Simulation summary

At the r²SCAN molecular dynamics level, the recoil ejection of HfCl2 from the surface of rearranged form of bare monoclinic HfO2(001), then modified (O replaced by 2 Cl: 2.8 per nm²) (kick along the outward normal to the group HfCl2 as a whole with ligands that it shared with its neighbours, which has 3 Hf-O and 2 Cl-Hf bonds to the surface and whose Hf lies 2.27 Å below the highest atom, 1.06 nm² cell at 0 K) (remark: not checked against measurements) shows an estimated outward kinetic energy of the ejected HfCl2O after a recoil of 12.73 eV of 1.62 eV and an estimated outward kinetic energy of the ejected HfCl2O after a recoil of 21.21 eV of 9.91 eV.